Computed values

According to r²SCAN, BaIr2Ga3 (Cmcm) has an average Ba Bader charge of 1.22 e, an average Ir Bader charge of -1.10 e and an average Ga Bader charge of 0.33 e.
At the r2SCAN+rVV10 level, Sr2IrC (Immm) shows an average Sr Bader charge of 1.07 e, an average Ir Bader charge of -0.86 e and an average C Bader charge of -1.28 e.
According to r²SCAN, Ce2MgCu2 (P4/mbm) has an average Ce Bader charge of 1.15 e, an average Mg Bader charge of 0.67 e and an average Cu Bader charge of -1.48 e.
At the r²SCAN level, Mn2CoGa (Imm2) shows an average Mn Bader charge of 0.34 e, an average Co Bader charge of -0.39 e and an average Ga Bader charge of -0.29 e.
At the r²SCAN level, Zr4AlGe (P4/mcc) shows an average Zr Bader charge of 0.74 e, an average Al Bader charge of -1.35 e and an average Ge Bader charge of -1.61 e.
According to r²SCAN, Zr5InPb3 (P6_3/mcm) has an average Zr Bader charge of 1.08 e, an average In Bader charge of -1.00 e and an average Pb Bader charge of -1.46 e.
According to r²SCAN, YAg3Al2 (Cmmm) has an average Y Bader charge of 1.73 e, an average Ag Bader charge of -1.07 e and an average Al Bader charge of 0.73 e.
At the r²SCAN level, Mg2In3Ga (Pmm2) shows an average Mg Bader charge of 1.44 e, an average In Bader charge of -0.63 e and an average Ga Bader charge of -1.00 e.
According to r²SCAN, Ta3VB8 (P6/mmm) has an average Ta Bader charge of 1.53 e, an average V Bader charge of 1.29 e and an average B Bader charge of -0.74 e.
At the r²SCAN level, Ni10ZnP3 (P-3m1) shows an average Ni Bader charge of 0.08 e, an average Zn Bader charge of 0.36 e and an average P Bader charge of -0.39 e.
At the r²SCAN level, TiCrFe (Amm2) shows an average Ti Bader charge of 1.29 e, an average Cr Bader charge of -0.40 e and an average Fe Bader charge of -0.88 e.
According to r²SCAN, Ca2Ir3Al (R-3m) has an average Ca Bader charge of 1.34 e, an average Ir Bader charge of -1.51 e and an average Al Bader charge of 1.86 e.
At the r²SCAN level, TaNi2Zn (P4/mmm) shows an average Ta Bader charge of 0.89 e, an average Ni Bader charge of -0.54 e and an average Zn Bader charge of 0.18 e.
At the r²SCAN level, MnPd3Ag (P21/m) shows an average Mn Bader charge of 0.95 e, an average Pd Bader charge of -0.32 e and an average Ag Bader charge of 0.02 e.
According to r²SCAN, Ba4Mg3Au2 (C2/m) has an average Ba Bader charge of 0.89 e, an average Mg Bader charge of 0.42 e and an average Au Bader charge of -2.40 e.
According to r2SCAN+rVV10, Tm2GeI2 (R-3m) has an average Tm Bader charge of 1.72 e, an average Ge Bader charge of -2.05 e and an average I Bader charge of -0.69 e.
At the r²SCAN level, VWIr3 (P-1) shows an average V Bader charge of 1.27 e, an average W Bader charge of 1.02 e and an average Ir Bader charge of -0.76 e.
At the r²SCAN level, Ca2Au2Ga (C2/m) shows an average Ca Bader charge of 1.41 e, an average Au Bader charge of -1.43 e and an average Ga Bader charge of 0.03 e.
At the r²SCAN level, BaMg12Au6 (R-3m) shows an average Ba Bader charge of 1.28 e, an average Mg Bader charge of 1.42 e and an average Au Bader charge of -3.06 e.
At the r²SCAN level, YScNi10 (Pmmm) shows an average Y Bader charge of 1.74 e, an average Sc Bader charge of 1.67 e and an average Ni Bader charge of -0.34 e.
At the r²SCAN level, CaMg3Zn3 (P6_3/m) shows an average Ca Bader charge of 1.32 e, an average Mg Bader charge of 1.20 e and an average Zn Bader charge of -1.64 e.
At the r²SCAN level, MgPtCuZn (I-4m2) shows an average Mg Bader charge of 1.61 e, an average Pt Bader charge of -1.59 e, an average Cu Bader charge of -0.18 e and an average Zn Bader charge of 0.16 e.
According to r2SCAN+rVV10, Tl2ReOCl5 (I4mm) has an average Tl Bader charge of 0.79 e, an average Re Bader charge of 2.09 e, an average O Bader charge of -0.77 e and an average Cl Bader charge of -0.58 e.
At the r2SCAN+rVV10 level, In5Bi2 (C2/m) shows an average In Bader charge of 0.11 e and an average Bi Bader charge of -0.28 e.